{"formula": "GeIr₂SiSr", "sg": "I4mm", "xc": "TM", "energy of formation [eV/atom]": -0.78}
{"formula": "O₆Sc₂Sr₃", "sg": "I4/mmm", "xc": "mBJ", "calculated smallest direct gap [eV]": 4.646}
{"formula": "H₆RbTa", "sg": "Pmmm", "case": "external pressure of 2.5 GPa", "xc": "rVV10", "density of states within about 0.2 eV of the Fermi level [states/eV per atom]": 0.264}
{"formula": "CdMgSe₆Zn₄", "sg": "P3m1", "case": "-2.25% strain along the [11̄00] axis, no transverse cell relaxation", "xc": "r2SCAN", "calculated band gap [eV]": 1.48}
{"formula": "Cs₂I₅Sc", "sg": "P4/mmm", "xc": "r2SCAN", "energy of formation [eV/atom]": -1.78}
{"formula": "BiLi₃O₄", "sg": "I4̄3m", "case": "constrained to the Li₃NbO₄ lattice", "xc": "r2SCAN", "median energy of the optical transitions [eV]": 7.970}
{"formula": "Mo₆Ni₂Pt", "sg": "P3̄m1", "xc": "EAM (force field)", "shear modulus (Hill average) [GPa]": 28.13, "Young's modulus (Hill average) [GPa]": 77.64, "elastic constant C11 [GPa]": 166.4, "elastic constant C12 [GPa]": 81.96, "elastic constant C13 [GPa]": 70.38, "elastic constant C33 [GPa]": 193.1}
{"formula": "C₄H₇BrINTe₂", "sg": "Cc", "xc": "DD-r²SCANH", "calculated smallest direct gap [eV]": 3.736}